Computed values

We ran harmonic transition-state theory on optB88-vdW//rev-vdW-DF2 on the reaction SiH4* → SiH3* + H* on Si-terminated NbSi2(10-12) precovered with 3.9 N(CH3)2 per nm² (1.53 nm² cell) (remark: the same calculation in rev-vdW-DF2 missed its lab check on clean surfaces' barriers; the layer rearranges into a higher form than its reference, and a lower one may exist; any barrier to entering the layer is left out) and found that its log10 of the reactive uptake coefficient at 300 °C, excluding site blocking by the layer is -2.0. When the splitting of surface-bound SiH3CH3 into adsorbed SiH2CH3 and one hydrogen adatom on the silicon-terminated (10-12) face of TaSi2 precovered with 17.7 tantalum atoms per square nanometer (1.53 nm² of surface per periodic cell) is calculated with harmonic transition-state theory on RPBE//rev-vdW-DF2 (remark: the layer has a lower arrangement that the search missed; further bonds break past the saddle), the common logarithm of the reaction probability per molecule striking the surface from the gas at 300 °C is 0.0. We ran harmonic transition-state theory on r²SCAN+rVV10//rev-vdW-DF2 on the reaction Si2H6* → SiH3SiH2* + H* on Rh(111) precovered with 2.5 Me-amd per nm² (1.57 nm² cell, Me-amd: N,N'-dimethylacetamidinate) (remark: the same calculation in rev-vdW-DF2 missed its lab check on clean surfaces' barriers; the saddle has no imaginary mode on a rigid slab; the saddle is mainly another motion than the bond's breaking; the slab's lower magnetic state isn't used; further bonds break past the saddle) and found that its log10 of the reactive uptake coefficient at 300 °C, excluding site blocking by the layer is -2.6. We ran harmonic transition-state theory on RPBE//rev-vdW-DF2 on the surface reaction SiH3Cl(ads) → SiH2Cl(ads) + H(ads) on Co/Si-terminated CoSi(100) initially covered with 8.5 Cl adatoms per nm² (1.17 nm² of surface per periodic cell) (remark: the surface itself rearranges) and found that its log10 of the reactive uptake coefficient at 300 °C, excluding site blocking by the layer is -22.1. When CH3CH2I(ads) → CH2CH2I(ads) + H(ads) on Ir(111) at a CO precoverage of 7.8 nm⁻² (1.03 nm² of surface per periodic cell) is calculated with harmonic transition-state theory on optB88-vdW//rev-vdW-DF2 (remark: the same calculation in rev-vdW-DF2 missed its lab check on clean surfaces' barriers; the barrier may be too high, as the path starts above the reactants' lowest state; the layer rearranges into a higher form than its reference, and a lower one may exist), the log10 of the reactive uptake coefficient at 300 °C, excluding site blocking by the layer is -12.9. We ran harmonic transition-state theory on rev-vdW-DF2 on NH3(ads) → NH2(ads) + H(ads) on MeCp-covered Ru(0001) (1.9 MeCp/nm²) (1.59 nm² of surface per periodic cell) (remark: this method missed its lab check on clean surfaces' barriers; any barrier to entering the layer is left out) and found that its log10 of the reactive uptake coefficient at 300 °C, excluding site blocking by the layer is -3.2. When the reaction Ru(chd)(CO)3* → Ru(CO)3* + chd* on Al-terminated RuAl(100) precovered with 22.3 Ru per nm² (1.61 nm² cell, chd: 1,3-cyclohexadiene) is calculated with harmonic transition-state theory on optB88-vdW//rev-vdW-DF2 (remark: the same calculation in rev-vdW-DF2 missed its lab check on clean surfaces' barriers; the barrier may be too high, as the path starts above the reactants' lowest state; the program warned about an electronic state; the search may have missed a lower arrangement of the layer; may be too fast, as any rise to the separated fragments isn't counted), the common logarithm of the reaction probability per molecule striking the surface from the gas at 300 °C is 0.0. When the reaction Cu(hfac)(cod)* → Cu(cod)* + hfac* on Al-terminated θ-CuAl2(001) precovered with 3.8 C2H5 per nm² (1.83 nm² cell, cod: 1,5-cyclooctadiene, hfac: hexafluoroacetylacetonate) is calculated with harmonic transition-state theory on optB88-vdW//rev-vdW-DF2 (remark: the same calculation in rev-vdW-DF2 missed its lab check on clean surfaces' barriers; the layer rearranges into a higher form than its reference, and a lower one may exist; may be too fast, as any rise to the separated fragments isn't counted), the log10 of the reactive uptake coefficient at 300 °C, excluding site blocking by the layer is 0.0. When the reaction Si2H6* → 2 SiH3* on Ni/Si-terminated NiSi(111) precovered with 1.9 (EtCp) per nm² (1.54 nm² of surface per periodic cell) is calculated with harmonic transition-state theory on optB88-vdW//rev-vdW-DF2 (remark: the same calculation in rev-vdW-DF2 missed its lab check on clean surfaces' barriers; the barrier may be far too high, as the top wasn't joined to the reactant; any barrier to entering the layer is left out; no saddle, as the path falls straight to the products), the log10 of the reactive uptake coefficient at 300 °C, excluding site blocking by the layer is -6.5. We ran harmonic transition-state theory on RPBE//rev-vdW-DF2 on splitting of (CH3)2NNH2* into N(CH3)2* and NH2* on the (110) face of molybdenum with preadsorbed iodine at 5.3 × 10¹⁴ cm⁻² (1.12 nm² of surface per periodic cell) (remark: the barrier may be too high, as the path starts above the reactants' lowest state; the layer rearranges into a higher form than its reference, and a lower one may exist; any barrier to entering the layer is left out; may be too fast, as any rise to the separated fragments isn't counted) and found that its log10 of the reactive uptake coefficient at 300 °C, excluding site blocking by the layer is -18.4. When W(CH3)6(ads) → W(CH2)(CH3)5(ads) + H(ads) on Si-terminated tetragonal WSi2(112), N(CH3)2-precovered at 3.2 nm⁻² (1.24 nm² of surface per periodic cell) is calculated with harmonic transition-state theory on RPBE//rev-vdW-DF2 (remark: may be too fast, as any rise to the separated fragments isn't counted), the log10 of the reactive uptake coefficient at 300 °C, excluding site blocking by the layer is -21.3. When the reaction Ni(CH2CHCH2)(Cp)* → Ni(cyclo[CCHCHCHCH])(CH2CHCH2)* + H* on Ni-terminated δ-Ni2Si(100) (axes b < a < c) precovered with 2.9 N(CH3)2 per nm² (1.05 nm² cell) is calculated with harmonic transition-state theory on r²SCAN+rVV10//rev-vdW-DF2 (remark: the same calculation in rev-vdW-DF2 missed its lab check on clean surfaces' barriers; the layer rearranges into a higher form than its reference, and a lower one may exist; may be too fast, as any rise to the separated fragments isn't counted), the log10 of the reactive uptake coefficient at 300 °C, excluding site blocking by the layer is 0.0.